Simulation summary

Calculations on a surface Cu atom (bonded to 2 H and O, and to C of the adsorbate; 0.6 Å below the adsorbate-free surface's top heavy atom) beside reacted ZnEt2 (split into C2H5Zn (on Cu and O) and C2H5O (with O from the slab, with no bond to the surface)) on clean (111) surface of Cu2O (coverage = 0.81/nm2) with HSE06 ΔSCF on r²SCAN+rVV10 geometries (remark: its lab check passed, but had no case like this; another termination may be more stable; the surface is metastable, as it has a lower form; includes a rearrangement of the slab; its calibration, in a metal, may not carry over; other products may be lower; less sure for a transition metal in a compound) yield a binding energy E_b of the copper 2p3/2 level with respect to the vacuum level of the surface without adsorbates (calibrated to one measured line) of 938.16 eV. Calculations on a surface Cu atom (bonded to 9 Cu, and to Bi of the adsorbate; level with the adsorbate-free surface's top heavy atom; one of 3 alike) beside reacted BiCl3 (split into Bi (on Cu) and 3 × Cl (on Cu)) on clean Cu(111) surface (coverage = 1.14/nm2) with RPBE ΔSCF on r²SCAN+rVV10 geometries (remark: its lab check passed, but had no case like this; other products may be lower) yield a Cu 2p3/2 binding energy (referenced to the Fermi level, calibrated to one measured line) of 932.86 eV and a Cu 2p3/2 relative binding energy (substrate line set to zero) of 0.05 eV.